Compound	Case	Theory	Remark	Harmonic wavenumber [cm-1]
amorphous SiO2 surface with 4.1 OH groups per nm²	band of the rock of CH3 bonded to N (the 3rd highest in wavenumber of 4 such; one mode per cell) at the reacting site before the step O-H* + O-SiMe2(NMe2)* → (O)2SiMe2* + HNMe2 (earlier: SiMe2(NMe2)2 binds at O-H and loses NMe2 as HNMe2), supercell cross-section 1.5 nm²	rev-vdW-DF2	such values missed their lab check in r2SCAN+rVV10; one small patch, and a learned potential made the glass	1081